- Ba$_{4}$SeTe$_{3}$ in Cmmm, neutral interstitial hydrogen atom, 32-atom supercell: r²SCAN+D3(BJ) calculated widest gap near the Fermi level 1.370 eV, calculated gap between filled and empty levels 0.000 eV
- WNb(001) surface in P4/nmm, t$_{film}$ = 6.5 Å: DFT-LDA (remark: doubtful: it includes the strain energy of another functional's geometry) surface energy 3.33 J/m2
- SrWO4 in C2/c: HSE06 hybrid DFT lattice constant a 5.447 Å, lattice constant c 11.99 Å
- MnCaF$_{6}$ in R$\bar{3}$, tin dopant on a calcium site, 1 out of 4: HSE06 hybrid DFT (remark: doubtful: it includes the strain energy of another functional's geometry) substitution energy 3.44 eV
- YPdNiIn in F-43m, (110) surface, 9.3 Å film: HSEsol+SOC calculated band gap 0.00 eV
- MnCrV$_{3}$(001) surface in Cmcm, t$_{film}$ = 8.1 Å: GGA-PBEsol work function 4.79 eV
- Fe$_{3}$MnSi$_{4}$ in R3, gallium dopant on a silicon site (next to 6 Fe, 1 Mn and 6 Si), 1 out of 16: r2SCAN meta-GGA (remark: doubtful) substitution energy 0.60 eV
- Ga$_{2}$CuSc$_{2}$ in P4/mbm, neutral vacant scandium site, relative to the pure elements, supercell of 30 atoms: BEEF-vdW (remark: doubtful: it includes the strain energy of another functional's geometry) formation energy 2.78 eV
- Pd$_{5}$Mn in Amm2: PBEsol+DMFT largest lasting moment of a d shell in the paramagnet 4.136 μB, largest instantaneous moment of a d shell 4.210 μB
- La4Pd2Sn5 in C2/m, (110) surface, 4.3 Å film: SOGGA density of states within about 0.2 eV of the Fermi level 0.931 states/eV per atom
- Ag$_{5}$Au$_{4}$(110) surface in I4/mmm, t$_{film}$ = 6.1 Å: PET-OMat-S (machine-learned potential) surface energy 0.80 J/m2
- Fe3CoPdNi3 in Pmm2: EAM (force field) volume 11.8 Å³/atom
- Bi$_{2}$ScSbSe$_{6}$, nanosheet: HSE06 hybrid DFT calculated widest gap near the Fermi level 1.353 eV, calculated gap between filled and empty levels 1.353 eV
- GaCuPt$_{4}$ in C2/m: GGA-PBEsol lowest optical phonon at the zone centre (negative if imaginary) 68.04 cm⁻¹
- AlMn$_{4}$C$_{2}$As in P$\bar{6}$m2: GGA-PBEsol elastic constant C13 145.8 GPa, elastic constant C33 335.6 GPa, elastic constant C44 108.4 GPa, largest spin moment on one atom 1.654 μB, Poisson's ratio (Hill average) 0.287, longitudinal speed of sound in a polycrystal 7.072 km/s
- W$_{4}$NbZr in F$\bar{4}$3m, iron dopant on a tungsten site, 1 out of 16: SCAN density of states within about 0.4 eV of the Fermi level 0.680 states/eV per atom
- Sn$_{2}$FeBa$_{3}$O$_{9}$ in P$\bar{3}$m1: HSE06 hybrid DFT volume 13.5 Å³/atom
- Ir$_{3}$Fe$_{13}$ in P4/mmm: PET-OMat-S (machine-learned potential) shear modulus (Hill average) 86.88 GPa, Young's modulus (Hill average) 221.2 GPa, elastic constant C11 237.0 GPa, elastic constant C12 125.6 GPa, elastic constant C13 123.6 GPa, elastic constant C33 243.7 GPa
- CdCa$_{2}$Sb$_{2}$(010) surface in Cmc2$_{1}$, t$_{film}$ = 8.6 Å: DFT-LDA electron affinity 2.96 eV
- NbYN$_{2}$ in Pnma: r²SCAN+SOC volume 12.6 Å³/atom
- PdPt$_{3}$Hf$_{2}$, film with its surfaces parallel to the (110) planes, thickness of about 7 Å, with substitution of the outermost Pd by Au: GGA-PBEsol mean distance to the nearest neighbour 2.703 Å, height between the outermost atoms 4.968 Å, distance from a replaced site to the nearest atom of the rest of the film 2.786 Å
- CoBaSO in P2$_{1}$/m, chlorine dopant on a sulfur site, 1 out of 8: r2SCAN meta-GGA substitution energy 0.34 eV
- NiZr$_{4}$P(101) surface in P4/mcc, t$_{film}$ = 8.1 Å: GAM density of states within about 0.2 eV of the Fermi level 1.032 states/eV per atom
- InCsBr$_{3}$(110) surface in Fm$\bar{3}$m, t$_{film}$ = 8.0 Å: GGA-PBEsol electron affinity 3.99 eV